First-principles data

r2SCAN meta-GGA run on tetragonal Zn5SeS4 [I-4m2] finished: max. longitudinal piezo coefficient e = 0.11 C m⁻², maximum longitudinal piezoelectric strain constant = 1.2 pC/N, largest shear component of the piezoelectric strain tensor = 2.0 pC/N, magnitude of the hydrostatic piezoelectric coefficient dh = 0.0 pC/N, piezoelectric voltage constant g33 maximized over crystal orientation = 15.1 mV m/N, highest electromechanical coupling constant K² (thickness mode) = 0.1 %
r2SCAN meta-GGA run on monoclinic SrZrSi2O7 [C2] finished: max. longitudinal piezo coefficient e = 0.73 C m⁻², maximum longitudinal piezoelectric strain constant = 4.1 pC/N, largest shear component of the piezoelectric strain tensor = 10.4 pC/N, magnitude of the hydrostatic piezoelectric coefficient dh = 1.3 pC/N, piezoelectric voltage constant g33 maximized over crystal orientation = 39.7 mV m/N, highest electromechanical coupling constant K² (thickness mode) = 2.3 %
r2SCAN+rVV10 and r2SCAN run on CsC4O3SF9 [P21] finished: max. longitudinal piezo coefficient e = 0.02 C m⁻², maximum longitudinal piezoelectric strain constant = 1.7 pC/N, largest shear component of the piezoelectric strain tensor = 3.4 pC/N, magnitude of the hydrostatic piezoelectric coefficient dh = 0.1 pC/N, piezoelectric voltage constant g33 maximized over crystal orientation = 62.2 mV m/N, highest electromechanical coupling constant K² (thickness mode) = 0.1 %
r2SCAN+U and HSE06 run on monoclinic VS3O9 [Cc] finished: max. longitudinal piezo coefficient e = 0.49 C m⁻², magnitude of the hydrostatic piezoelectric coefficient dh = 12.0 pC/N, highest electromechanical coupling constant K² (thickness mode) = 3.6 %, maximum effective transverse piezoelectric coefficient e31,f = 0.59 C m⁻²
r2SCAN meta-GGA run on MgCdO2 [I-42d] finished: max. longitudinal piezo coefficient e = 0.95 C m⁻², maximum longitudinal piezoelectric strain constant = 8.9 pC/N, largest shear component of the piezoelectric strain tensor = 17.2 pC/N, magnitude of the hydrostatic piezoelectric coefficient dh = 0.0 pC/N, piezoelectric voltage constant g33 maximized over crystal orientation = 110 mV m/N, highest electromechanical coupling constant K² (thickness mode) = 6.5 %
r2SCAN meta-GGA run on LaCuO3 [Ama2] finished: max. longitudinal piezo coefficient e = 0.36 C m⁻², maximum longitudinal piezoelectric strain constant = 3.0 pC/N, largest shear component of the piezoelectric strain tensor = 7.0 pC/N, magnitude of the hydrostatic piezoelectric coefficient dh = 2.3 pC/N, piezoelectric voltage constant g33 maximized over crystal orientation = 23.3 mV m/N, highest electromechanical coupling constant K² (thickness mode) = 0.6 %
r2SCAN meta-GGA run on hexagonal BaGeSi3O9 [P-6c2] finished: max. longitudinal piezo coefficient e = 0.06 C m⁻², maximum longitudinal piezoelectric strain constant = 0.4 pC/N, largest shear component of the piezoelectric strain tensor = 0.8 pC/N, magnitude of the hydrostatic piezoelectric coefficient dh = 0.0 pC/N, piezoelectric voltage constant g33 maximized over crystal orientation = 6.2 mV m/N, highest electromechanical coupling constant K² (thickness mode) = 0.0 %
r2SCAN meta-GGA run on Y4Al4O11 [P1] finished: max. longitudinal piezo coefficient e = 0.31 C m⁻², maximum longitudinal piezoelectric strain constant = 1.4 pC/N, largest shear component of the piezoelectric strain tensor = 3.8 pC/N, magnitude of the hydrostatic piezoelectric coefficient dh = 0.7 pC/N, piezoelectric voltage constant g33 maximized over crystal orientation = 7.8 mV m/N, highest electromechanical coupling constant K² (thickness mode) = 0.2 %
r2SCAN+U and HSE06 run on triclinic Lu2V2O7 [P1] finished: max. longitudinal piezo coefficient e = 1.05 C m⁻², maximum longitudinal piezoelectric strain constant = 9.7 pC/N, largest shear component of the piezoelectric strain tensor = 19.3 pC/N, magnitude of the hydrostatic piezoelectric coefficient dh = 1.2 pC/N, piezoelectric voltage constant g33 maximized over crystal orientation = 25.2 mV m/N, highest electromechanical coupling constant K² (thickness mode) = 1.3 %
r2SCAN meta-GGA run on monoclinic Ag2In2SiS6 [Cc] finished: max. longitudinal piezo coefficient e = 0.40 C m⁻², maximum longitudinal piezoelectric strain constant = 9.3 pC/N, largest shear component of the piezoelectric strain tensor = 13.2 pC/N, magnitude of the hydrostatic piezoelectric coefficient dh = 2.7 pC/N, piezoelectric voltage constant g33 maximized over crystal orientation = 100 mV m/N, highest electromechanical coupling constant K² (thickness mode) = 2.9 %
r2SCAN+rVV10 and r2SCAN run on trigonal Cd2TeS [P3m1] finished: max. longitudinal piezo coefficient e = 0.38 C m⁻², maximum longitudinal piezoelectric strain constant = 8.8 pC/N, largest shear component of the piezoelectric strain tensor = 16.4 pC/N, magnitude of the hydrostatic piezoelectric coefficient dh = 0.9 pC/N, piezoelectric voltage constant g33 maximized over crystal orientation = 95.7 mV m/N, highest electromechanical coupling constant K² (thickness mode) = 1.9 %
r2SCAN+rVV10 and r2SCAN run on orthorhombic RbAs [P2_12_12_1] finished: max. longitudinal piezo coefficient e = 0.10 C m⁻², maximum longitudinal piezoelectric strain constant = 3.2 pC/N, largest shear component of the piezoelectric strain tensor = 16.7 pC/N, magnitude of the hydrostatic piezoelectric coefficient dh = 0.0 pC/N, piezoelectric voltage constant g33 maximized over crystal orientation = 36.2 mV m/N, highest electromechanical coupling constant K² (thickness mode) = 0.4 %
r2SCAN meta-GGA run on ZnPtTeO6 [P42nm] finished: max. longitudinal piezo coefficient e = 0.16 C m⁻², maximum longitudinal piezoelectric strain constant = 0.9 pC/N, largest shear component of the piezoelectric strain tensor = 2.3 pC/N, magnitude of the hydrostatic piezoelectric coefficient dh = 0.0 pC/N, piezoelectric voltage constant g33 maximized over crystal orientation = 8.3 mV m/N, highest electromechanical coupling constant K² (thickness mode) = 0.1 %
r2SCAN and HSE06 run on SrCoOSe [P63mc] finished: max. longitudinal piezo coefficient e = 0.26 C m⁻², maximum longitudinal piezoelectric strain constant = 2.7 pC/N, largest shear component of the piezoelectric strain tensor = 5.7 pC/N, magnitude of the hydrostatic piezoelectric coefficient dh = 2.7 pC/N, piezoelectric voltage constant g33 maximized over crystal orientation = 33.7 mV m/N, highest electromechanical coupling constant K² (thickness mode) = 0.8 %
r2SCAN meta-GGA run on tetragonal Mg2SeS [P-4m2] finished: max. longitudinal piezo coefficient e = 0.30 C m⁻², maximum longitudinal piezoelectric strain constant = 5.3 pC/N, largest shear component of the piezoelectric strain tensor = 9.1 pC/N, magnitude of the hydrostatic piezoelectric coefficient dh = 0.0 pC/N, piezoelectric voltage constant g33 maximized over crystal orientation = 87.8 mV m/N, highest electromechanical coupling constant K² (thickness mode) = 1.7 %
r2SCAN meta-GGA run on trigonal Y6MgSi2S14 [P3] finished: max. longitudinal piezo coefficient e = 1.81 C m⁻², maximum longitudinal piezoelectric strain constant = 43.5 pC/N, largest shear component of the piezoelectric strain tensor = 48.3 pC/N, magnitude of the hydrostatic piezoelectric coefficient dh = 8.1 pC/N, piezoelectric voltage constant g33 maximized over crystal orientation = 165 mV m/N, highest electromechanical coupling constant K² (thickness mode) = 17.9 %
r2SCAN+rVV10 and r2SCAN run on Zn2SnSe4 [I-4] finished: max. longitudinal piezo coefficient e = 0.21 C m⁻², maximum longitudinal piezoelectric strain constant = 3.3 pC/N, largest shear component of the piezoelectric strain tensor = 5.9 pC/N, magnitude of the hydrostatic piezoelectric coefficient dh = 0.0 pC/N, piezoelectric voltage constant g33 maximized over crystal orientation = 34.9 mV m/N, highest electromechanical coupling constant K² (thickness mode) = 0.5 %
r2SCAN+U and HSE06 run on triclinic Cu3CoF8 [P1] finished: max. longitudinal piezo coefficient e = 0.25 C m⁻², maximum effective transverse piezoelectric coefficient e31,f = 0.41 C m⁻², maximum harvesting FOM (e31,f)²/(ε_0ε_r) = 2.5 GPa
r2SCAN+rVV10 and r2SCAN run on rhombohedral Mg4TeSe3 [R3m] finished: max. longitudinal piezo coefficient e = 0.27 C m⁻², maximum longitudinal piezoelectric strain constant = 5.4 pC/N, largest shear component of the piezoelectric strain tensor = 9.1 pC/N, magnitude of the hydrostatic piezoelectric coefficient dh = 0.4 pC/N, piezoelectric voltage constant g33 maximized over crystal orientation = 86.4 mV m/N, highest electromechanical coupling constant K² (thickness mode) = 1.5 %
r2SCAN meta-GGA run on tetragonal Be2SeS [I-42d] finished: max. longitudinal piezo coefficient e = 0.29 C m⁻², maximum longitudinal piezoelectric strain constant = 1.9 pC/N, largest shear component of the piezoelectric strain tensor = 3.2 pC/N, magnitude of the hydrostatic piezoelectric coefficient dh = 0.0 pC/N, piezoelectric voltage constant g33 maximized over crystal orientation = 28.4 mV m/N, highest electromechanical coupling constant K² (thickness mode) = 0.7 %
r2SCAN meta-GGA run on Bi2WO6 [Pca21] finished: max. longitudinal piezo coefficient e = 4.29 C m⁻², maximum longitudinal piezoelectric strain constant = 47.0 pC/N, largest shear component of the piezoelectric strain tensor = 83.7 pC/N, magnitude of the hydrostatic piezoelectric coefficient dh = 46.1 pC/N, piezoelectric voltage constant g33 maximized over crystal orientation = 88.4 mV m/N, highest electromechanical coupling constant K² (thickness mode) = 36.4 %
r2SCAN+U and HSE06 run on hexagonal KMn(CO3)F [P-6c2] finished: max. longitudinal piezo coefficient e = 0.15 C m⁻², maximum longitudinal piezoelectric strain constant = 3.8 pC/N, largest shear component of the piezoelectric strain tensor = 7.7 pC/N, magnitude of the hydrostatic piezoelectric coefficient dh = 0.0 pC/N, piezoelectric voltage constant g33 maximized over crystal orientation = 58.9 mV m/N, highest electromechanical coupling constant K² (thickness mode) = 0.5 %
r2SCAN meta-GGA run on CuZn2InSe4 [I-42m] finished: max. longitudinal piezo coefficient e = 0.06 C m⁻², maximum longitudinal piezoelectric strain constant = 0.8 pC/N, largest shear component of the piezoelectric strain tensor = 2.4 pC/N, magnitude of the hydrostatic piezoelectric coefficient dh = 0.0 pC/N, piezoelectric voltage constant g33 maximized over crystal orientation = 8.5 mV m/N, highest electromechanical coupling constant K² (thickness mode) = 0.0 %
r2SCAN meta-GGA run on monoclinic Ag5AuF4 [Cm] finished: max. longitudinal piezo coefficient e = 0.15 C m⁻², maximum longitudinal piezoelectric strain constant = 5.5 pC/N, largest shear component of the piezoelectric strain tensor = 9.7 pC/N, magnitude of the hydrostatic piezoelectric coefficient dh = 0.6 pC/N, piezoelectric voltage constant g33 maximized over crystal orientation = 52.4 mV m/N, highest electromechanical coupling constant K² (thickness mode) = 0.2 %